Calculated properties

compound; space group; system; theory; result
Bi2AsSe2; C2/m; at 6 GPa; r2SCAN+D3(BJ); "longest distance from Bi to its first shell of neighbours 3.008 Å; change in volume -11.10 %"
Bi2Sb2STe5; P2/m; +1.5% biaxial strain in the (001) plane; HSE06+D3; "longest distance from Bi to its first shell of neighbours 3.182 Å; strain normal to the (001) plane -1.726 %"